Task: estimate the HSE06 hybrid DFT result for interstitial H near the interface of SiO2 on Ge(001) (1.0 Å into the amorphous SiO2 from interface 2, bonded to 1 O at charge +1, bonded to 1 Ge at charge -1) (remark: one site in one model; shallow levels aren't counted; its rebonding leaves an atom further out short of a bond; its depth differs with its charge).
Answer: stable charge with the Fermi level at the VBM of Ge 1 e and stable charge with the Fermi level at the CBM of Ge -1 e

Task: estimate the r2SCAN meta-GGA result for interstitial H near the Ge(001)/Al2O3 interface (7.0 Å deep on the Ge side of interface 2, lower Ge(001)/Al2O3, 2 Ge bonds at q = +1, 1 Ge bonds at q = -1) (remark: one site in one model; shallow levels aren't counted).
Answer: stable charge with the Fermi level at the VBM of Ge 1 e and stable charge with the Fermi level at the CBM of Ge -1 e